AsBaF₅ (P1̄, #2)
functional: DFT (r2SCAN)
nearest neighbours (As–F): 1.78 Å
nearest neighbours (Ba–F): 2.61 Å

C₁₅H₁₂Cl₂N₂ (P1̄, #2)
functional: r²SCAN+rVV10
mean electron effective mass: 2.60 m_e